First-principles data

With DFT-HSE06, we obtain for a substitutional Zn impurity at the Si site (Zn_Si) in α-quartz SiO2 (spin state with total moment 1 μB for defect charge +1 and 0 μB for defect charge 0, metastable form of the defect at charge +1) (remark: it has rearranged away from the named sites; the same atoms are lower as another defect; one vibration describes it poorly; such barriers missed their lab check, and real ones can be far lower) a ΔE_b for hole capture, q = 0 (classical, from potential energy curves along the configuration coordinate) of 0.02 eV and a Marcus hole-capture barrier, q = 0 of 0.05 eV.
With PBEsol + dilute-defect thermodynamics, we obtain for an Al antisite on the Pd site (Al_Pd) in PdAl in P2_13 (remark: not checked against measurements) an effective formation energy at 300 °C in the stoichiometric crystal of 1.59 eV, an apparent defect formation energy at 300 °C, 0.2 at.% excess Al of 0.00 eV and an apparent defect formation energy at 300 °C, 0.2 at.% excess Pd of 3.18 eV.
With transition-state theory on rev-vdW-DF2//r2SCAN+rVV10, we obtain for the reaction MoCl5 → MoCl4* + Cl* at a full inhibitor layer of acetic acid (bound by AcOH + OH* → C2H3O2* + H2O; 6.7 per nm²), less one molecule per cell, on amorphous HfO2 surface with an OH density of 6.7 nm⁻² (1.19 nm² surface unit cell, gas-phase pressure of 10 Pa) (remark: not checked against measurements; a higher saddle may lie on the way; an unconfirmed saddle; one patch of a glass that a learned potential made; with estimated vibrations) a log k (base 10, k in s⁻¹) for the surface reaction from the adsorbed state at 400 °C of -13.8.
With harmonic transition-state theory on r2SCAN+rVV10//rev-vdW-DF2, we obtain for the reaction of adsorbed AlI with adsorbed H to give adsorbed Al and adsorbed HI on the Al/Ir-terminated (110) surface of IrAl (remark: the same calculation in rev-vdW-DF2 missed its lab check on barriers; probably too high; only an estimate, as no saddle converged) a log10 of the forward rate constant in site⁻¹ s⁻¹ at 200 °C and unit coverages of -15.7, a log10 of the forward rate constant in site⁻¹ s⁻¹ at 300 °C and unit coverages of -10.5, a log10 of the forward rate constant in site⁻¹ s⁻¹ at 400 °C and unit coverages of -6.9 and a log10 of the reverse rate constant in s⁻¹ at 300 °C, per site at unit coverages of 8.7.
With scalar-relativistic PBE0, we obtain for an isolated pair of neutral Rb and Sb atoms (lowest electronic state found, head-on collision, by centre-of-mass energy) (remark: not checked against measurements) a r_min at 1 eV of 2.463 Å, a r_min at 3 eV of 2.196 Å, a r_min at 10 eV of 1.856 Å, a r_min at 30 eV of 1.552 Å, a r_min at 100 eV of 1.222 Å and a r_min at 300 eV of 0.943 Å.
Calculations on a Ga atom (neighbours O at 1.89, 1.93, 1.99, 2.03, 2.05 and 2.11 Å; nearest metal Ga at 2.86 Å; 4.51 Å from the defect) at an O vacancy (charge +1; the missing O was bonded to 2 Ga and 1 Zn; nearest metals Ga at 1.7 Å, Ga at 1.8 Å, Zn at 2.0 Å, In at 3.7 Å and Zn at 3.8 Å) in InGaZnO4 in the amorphous state with HSE06 on r2SCAN geometries (remark: a learned potential made the glass; this form is never the stable one in HSE06) yield a s-projected atomic spin population (PAW sphere) of 0.002 electrons, an on-site p spin magnetisation within the PAW radius of 0.001 electrons and a d-orbital spin population in the atom's PAW sphere of 0.001 electrons.
Calculations on an intermediate of the gas-phase abstraction MoO2I2 + SiCl3 → MoO2I + SiCl3I (doublet, with both the old and the new bonds) with PW6B95-D3(BJ)//ωB97X-D3(BJ) (remark: not checked against measurements) yield an enthalpy change from the free reactants at 298 K of -76.7 kJ/mol.
Calculations on the splitting of Al(C2H5)Cl* into AlCl* and C2H5* on the Al3Ta(110) surface with aluminum as the outermost layer with harmonic transition-state theory on r2SCAN+rVV10//rev-vdW-DF2 (remark: the same calculation in rev-vdW-DF2 missed its lab check on barriers; no saddle, and the path may rise further) yield a log10(k_f/s⁻¹) at 200 °C of 5.1, a log10(k_f/s⁻¹) at 300 °C of 6.6, a log10(k_f/s⁻¹) at 400 °C of 7.6 and a log10 of the reverse rate constant in s⁻¹ at 300 °C, per site at unit coverages of 13.1.
With PBEsol (partly with r2SCAN force constants) + T-matrix and Boltzmann transport, we obtain for a substitutional Cu impurity at the Al site (Cu_Al) in AlSb in F-43m (charge state -2, free-carrier scattering neglected, defect concentration 1 × 10²⁰ cm⁻³) (remark: the same calculation in r2SCAN missed its lab check on dopants that give free carriers; the defect's scattering is probably a little low) a 200 K lattice thermal conductivity of 41.4 W m-1 K-1, a 400 K lattice thermal conductivity of 21.2 W m-1 K-1 and a 600 K lattice thermal conductivity of 13.9 W m-1 K-1.
With ωB97M-V/SMD//B3LYP-D4, we obtain for the hydrolytic splitting of the B(OH)2-OSi(OH)3 cluster (borosilicate glass model) at its B-O linkage by H3O⁺ in acidic aqueous solution (1 further explicit water, etchant at 1 mol/L, associative path) (remark: this method missed its lab check; with so few waters the separated reactants lie too high, so the etchant seems too reactive) a gas-phase electronic contribution to ΔG‡ at 25 °C of -72.8 kJ/mol, an implicit solvation contribution to the free energy barrier at 25 °C of 92.3 kJ/mol, a vibrational zero-point term in the activation Gibbs energy at T = 25 °C of 6.0 kJ/mol, a thermal enthalpy contribution to the Gibbs free energy of activation at 25 °C of -2.5 kJ/mol and a contribution of the entropy of activation to ΔG‡ at 25 °C (−TΔS‡) of 50.6 kJ/mol.
With scalar-relativistic r2SCAN, we obtain for an isolated pair of neutral V and Lu atoms (lowest electronic state found, classical scattering by the repulsive part of the potential, V striking Lu at rest, by laboratory energy) (remark: not checked against measurements) a cross-section for nuclear stopping at an energy of 129 eV of 176 eV Å², a cross-section for nuclear stopping at an energy of 387 eV of 341 eV Å², a cross-section for nuclear stopping at an energy of 1291 eV of 655 eV Å² and a cross-section for nuclear stopping at an energy of 3873 eV of 1060 eV Å².
With HSE06 on r2SCAN+rVV10 geometries, we obtain for rocksalt-structured GaN with substitutional Sc at a cation fraction of 50% (zero stress, one Ga24Sc24N48 special quasirandom structure (SQS)) (remark: the same calculation in r2SCAN+rVV10 missed its lab check) a total energy relative to the wurtzite structure of 192.6 meV per formula unit.
Calculations on the reaction Ru(chd)(CO)3 → Ru(chd)(CO)2* + CO* (Ru(chd)(CO)3 = tricarbonyl(1,3-cyclohexadiene)ruthenium) at a full inhibitor layer of butanethiol (bound by BuSH → C4H9S* + ½ H2; 5.7 per nm²), less one molecule per cell, on bare Ru(0001) surface (1.57 nm² surface unit cell, gas-phase pressure of 10 Pa) with transition-state theory on r2SCAN+rVV10 (remark: not checked against measurements; from a constrained structure, not a true saddle; other bonds change too; the inhibitors move aside, over an unknown barrier; the top may be a constrained point on the way into the layer; with estimated vibrations) yield a log10 of the forward prefactor in s⁻¹ at 250 °C, with the adsorbed state as the initial state of 10.6 and a log k (base 10, k in s⁻¹) for the surface reaction from the adsorbed state at 250 °C of -1.3.
Calculations on C14 LaOs2 (r2SCAN-optimized geometry) with DFT-PBEsol yield a v_F (Fermi-surface average) of 3.32 ×10⁵ m/s.
Calculations on substitutional Ag on the Si site 3.1 Å below the Ni-terminated δ-Ni2Si(100) surface (axis convention b < a < c) with rev-vdW-DF2 (remark: this method missed its lab check on pure metals) yield a segregation energy ΔE_seg referenced to a like site 3.5 Å beneath the surface (negative values favour this site) of 0.11 eV.
With DD-r2SCAN, we obtain for a substitutional Au impurity at the Si site (Au_Si) in β-Si3N4 (M_tot = 1 μ_B at q = -2, M_tot = 0 μ_B at q = -3) (remark: such values missed their lab check) a vertical emission energy for recombination of a conduction band electron with the defect in charge state -2 of 2.06 eV, a vertical excitation energy from the defect level to the CBM, initial charge state -3 of 3.98 eV, a vertical photoluminescence energy for hole capture at charge -3 of 2.97 eV and a vertical hole photoionization energy of the defect in charge state -2 of 4.89 eV.